Formula	Space group	System	Theory	Calculated E_g^dir [eV]
SnGeO₃	No. 148	uniaxial [11-20] strain of +2%	hybrid DFT (HSE06)	3.891
PtSn₂HfSe₈	No. 156	-	DFT (r2SCAN)	1.280
AuK₂Cs₃Sb₂	No. 166	-	mTASK	2.741
C₂Cl₄N₃P	No. 63	P = 2 GPa	GW (G₀W₀@HSE06)	6.169
K2TaSBr5	I4mm	-	DFT (r2SCAN)	1.951
ordered CdS₀.₂₅Se₀.₅Te₀.₂₅	No. 115	uniaxial [001] strain of +0.5%	PBE0-1/3	2.582
PbSnLi₈O₈	No. 38	-	DFT (r2SCAN)	2.353
C₂₈H₁₄O₆	No. 14	P = 4 GPa	MVS	0.629
CH₃F₂NOS	No. 2	P = 2 GPa	optB88-vdW	5.196
ScInS2	R3m	at 3 GPa	M06-SX	2.250
PdS₆Br₂	No. 2	-	B3LYP	2.403
teepleite (Na₂H₄BO₄Cl)	-	-	WC	4.692